Calculated properties

Cu at the Σ9 (221)[1-10] symmetric tilt grain boundary in fcc Rh, one solute atom per 0.87 nm² by r²SCAN (remark: only its sign was checked against measurements; the host has moments that may be an artifact) → ΔW_sep per solute atom (Rice-Wang), solute at the most stable site of either fracture surface, negative for embrittlement -0.46 eV, change in the Griffith work of interfacial separation due to the solute (most stable site on either fracture surface) -0.09 J/m²
gaseous Ag(CNMe), name: (methyl isocyanide)silver by B2GP-PLYP-D3(BJ)//ωB97X-D3(BJ) (remark: not checked against measurements) → ionisation energy (vertical) 5.67 eV, first adiabatic ionization energy 5.40 eV, vertical electron affinity 0.14 eV, adiabatic EA with the anion optimized to a complex of weakly interacting fragments 1.33 eV, anion VDE (anion is a weakly bound complex of fragments) 1.59 eV